DFT results

formula & symmetry & case & theory & remark & result \\
\hline
a-InGaO (In:Ga = 1:1) & - & metal with a share of the trapped electrons at interstitial H (charge -1; with two electrons trapped on metals) & r2SCAN ΔSCF & not checked against measurements; a learned potential made the glass; some sites may ionize in a larger cell; most sites include a lasting rearrangement of the glass; most sites are probably less stable than at charge +1 & scatter (1σ) of the core-level Ga 2p binding-energy shift (over 11 sites where that is Ga) 0.32 eV \\
cubic OsAl & Pm$\bar{3}$m, cubic & vanadium diffusion via vacancies, on Al's site, paired with a vacancy of Al & optB86b-vdW on r2SCAN geometries & the same calculation in r2SCAN missed its lab check; a lower, disordered structure isn't counted & activation energy of diffusion at a fixed vacancy concentration 4.43 eV \\
diamond-cubic Ge & Fd$\bar{3}$m, cubic & substitutional cobalt impurity (CoGe), at the measured lattice, charge -1, spin 1, about C3v symmetry, nucleus: Co with 4 Ge at 2.36 to 2.39 Å, part of the defect and with the most spin & HSE06 & transition-metal guests' couplings missed their lab check; sensitive to the k-mesh; the orbital term is left out, and may be large & principal ⁵⁹Co hyperfine value (smallest in size) -53.5 MHz; principal ⁵⁹Co hyperfine value (middle in size) -53.5 MHz; principal ⁵⁹Co hyperfine value (largest in size) -118 MHz; core-polarization part of the isotropic ⁵⁹Co hyperfine coupling -272 MHz \\
the reaction Ru(cymene)(tmm)* → Ru(cymene)* + tmm* on Ru(0001) precovered with 7.5 O per nm² & - & 1.59 nm² cell, cymene: p-cymene, tmm: trimethylenemethane & rev-vdW-DF2 & this method missed its lab check on clean surfaces' barriers; only an estimate, as no saddle converged & activation barrier from the adsorbed reactant 0.21 eV \\
Cl adatom on Ni/Si-terminated NiSi(111) pre-dosed with CH$_{3}$ at 5.2 nm⁻² & - & 1.16 nm² cell & RPBE//rev-vdW-DF2 & the same calculation in rev-vdW-DF2 missed its lab check on clean surfaces & adsorption energy (negative if bound) -2.48 eV; change in adsorption energy from the clean surface (positive if weaker) 0.97 eV \\
amorphous 3:1:1 indium-gallium-zinc oxide & - & Zn atom (bonded to 4 O; 2.45 Å from the defect) at interstitial H (charge +1; as a hydroxyl; nearest metals Zn at 2.3 Å, Zn at 2.5 Å, In at 2.6 Å, In at 2.8 Å and In at 2.8 Å) & LAK on r2SCAN geometries & such values missed their lab check; a learned potential made the glass; includes a lasting rearrangement of the glass & quadrupole coupling C_Q of ⁶⁷Zn 24.1 MHz \\
CH3CHI adsorbed on Ir(111) precovered with 1.9 (Cp) per nm² & - & 1.61 nm² cell & RPBE//rev-vdW-DF2 & the same calculation in rev-vdW-DF2 missed its lab check on clean surfaces; the layer has a lower arrangement that the search missed & formation energy (against CH4(g), HI(g) and H2(g)) 2.42 eV \\
surface obtained by adding 6.1 O atoms per nm² to bare Cu(111) & - & recoil ejection of CuO from the surface, kick along the outward normal to the group CuO as a whole with ligands that it shared with its neighbours, which has 9 Cu-Cu and 2 O-Cu bonds to the surface and whose Cu lies 1.13 Å below the highest atom, 0.66 nm² cell at 0 K & r2SCAN & this method missed its lab check on differences between elements' cohesive energies & frozen-atom removal energy (to take neutral CuO far away with every atom frozen) 6.01 eV \\
SrZrO$_{3}$ in the perovskite structure with 1 Y and 1 F substituting for Zr and O, respectively, per 8 f.u. & - & lowest arrangement found, stress-free, space group P1 & PBEsol & not checked against measurements & calculated band gap 3.56 eV \\
Al-terminated NiAl(100) surface covered by a layer of F atoms & - & 4.5 F atoms/nm² & RPBE on rescaled rev-vdW-DF2 geometries & the same calculation in rev-vdW-DF2 missed its lab check on pure metals; the clean slab may be magnetic; metastable, as a structure with another adatom moved lies lower & mean adsorption energy per F atom (F taken from gaseous HF minus ½ H2, negative if exothermic) -1.87 eV \\
amorphous In-Ga-Zn oxide (In:Ga:Zn = 4:1:1) & - & In atom (bonded to 5 O; 3.20 Å from the defect) at an O vacancy (charge +2; the missing O was bonded to 2 In and 1 Zn; nearest metals Zn at 1.9 Å, In at 1.9 Å, In at 2.3 Å, In at 3.1 Å and In at 3.2 Å) & LAK on r2SCAN geometries & such values missed their lab check, which had only other elements; a learned potential made the glass & quadrupole coupling C_Q of ¹¹⁵In -225 MHz \\
polar orthorhombic HfO$_{2}$ (space group Pca2_1) with 3.12% of the cations replaced by Sr and 6.25% by Nb & - & stress-free, one quasi-random Hf29Nb2SrO64 cell, uniform polarization reversal with oxygen crossing the cation planes, through Pbcm & r2SCAN+rVV10 & not checked against measurements & switching barrier 153.7 meV per formula unit; energy of the reversed state relative to the start, with the dopants left in place -1.0 meV per formula unit; spontaneous polarization (half the charge switched along c) 67.4 μC/cm² \\
CH3C(CH2)OH adsorbed on Al/Cu-terminated η2-CuAl(001) (axes b < c < a) & - & - & optB88-vdW//rev-vdW-DF2 & the same calculation in rev-vdW-DF2 missed its lab check & adsorption energy (negative if bound) -1.86 eV; formation energy (against CH4(g), H2O(g) and H2(g)) 1.45 eV \\
reactant complex of the gas-phase protolysis Ir(Me-amd)(CO)2 + CH3OH → Ir(CH3O)(CO)2 + HMe-amd & - & singlet; HMe-amd: N,N'-dimethylacetamidine, Me-amd: N,N'-dimethylacetamidinate & PBE0-D3(BJ)//ωB97X-D3(BJ) & not checked against measurements & enthalpy at 298 K relative to the separated reactants -26.3 kJ/mol \\
B-Nb$_{2}$O$_{5}$ & - & tin at the niobium position (SnNb) & r2SCAN & - & displacement of the Sn atom from the lattice site (charge +1) 0.16 Å \\
hydrogenated amorphous silicon, with 10% H (modelled as H12Si108) & - & reaction Si-H + H2S → Si-SH + H2 of one molecule with one Si-H bond, at one 1.5 Å bond picked for a low transition state, with the attacked Si bonded to 1 H and 3 Si, and the leaving H to 1 Si & r2SCAN+rVV10 & not checked against measurements; a learned potential made the glass; other bonds change too; some cells of the glass have a lower form & energy of the molecule beside the bond before it reacts (relative to the free gas and the empty glass) -0.32 eV \\